Calculated properties

MgAu2Ga (P63/mmc), (10-10) surface, 3.8 Å film by DFT-r2SCAN -> avg. NN distance r_NN 2.674 Å, slab thickness between the outermost nuclei 2.644 Å, smallest interatomic separation 2.665 Å
USb (Pm-3m), (110) surface, 10.4 Å film by DFT-PBEsol -> avg. NN distance r_NN 3.129 Å, slab thickness between the outermost nuclei 8.238 Å, smallest interatomic separation 3.059 Å
Ag5Cu2 (C2/m), (100) surface, 14.2 Å film by DFT-r2SCAN -> avg. NN distance r_NN 2.643 Å, slab thickness between the outermost nuclei 13.61 Å, smallest interatomic separation 2.495 Å
Li₂RuSnO₆ (Pnn2, #34), (1 0 0) face, d_slab = 7.4 Å by DFT-r2SCAN -> avg. NN distance r_NN 1.894 Å, slab thickness between the outermost nuclei 7.302 Å, smallest interatomic separation 1.691 Å
Mg2HgZnS4 (I-42m), (100) surface, 11.3 Å film by DFT-HSE06 -> avg. NN distance r_NN 2.427 Å, slab thickness between the outermost nuclei 12.17 Å, smallest interatomic separation 2.120 Å
Pb₄SnSe₄Te (R3̄m, #166), (112̄0) face, d_slab = 4.3 Å by DFT-r2SCAN -> avg. NN distance r_NN 2.827 Å, slab thickness between the outermost nuclei 2.289 Å, smallest interatomic separation 2.737 Å
CrRu2 (Pnma), (100) surface, 7.7 Å film by DFT-r2SCAN -> avg. NN distance r_NN 2.441 Å, slab thickness between the outermost nuclei 6.994 Å, smallest interatomic separation 2.343 Å
SrAuZn₂Sn (I4mm, #107), (1 0 0) face, d_slab = 8.9 Å by DFT-r2SCAN -> avg. NN distance r_NN 2.716 Å, slab thickness between the outermost nuclei 6.703 Å, smallest interatomic separation 2.553 Å
Sc4TiAs5, (100) film, about 8 Å thick ({310} on the underlying cubic axes), with Mg for the outermost Sc by DFT-PBEsol -> avg. NN distance r_NN 2.572 Å, z_max − z_min of the atomic positions 7.987 Å, first-neighbor distance from a substitutional site to the film's host atoms 2.646 Å
RuRh₃Co₂ (P3m1, #156), (112̄0) face, d_slab = 6.6 Å by DFT-r2SCAN -> avg. NN distance r_NN 2.490 Å, slab thickness between the outermost nuclei 5.240 Å, smallest interatomic separation 2.382 Å
Fe₂Pd₅ (C2/c, #15), (0 0 1) face, d_slab = 7.0 Å by DFT-PBEsol -> avg. NN distance r_NN 2.505 Å, slab thickness between the outermost nuclei 6.096 Å, smallest interatomic separation 2.439 Å
Pb₂CdSnTe₄ (R3m, #160), (112̄0) face, d_slab = 6.7 Å by DFT-HSE06 -> avg. NN distance r_NN 2.903 Å, slab thickness between the outermost nuclei 4.677 Å, smallest interatomic separation 2.699 Å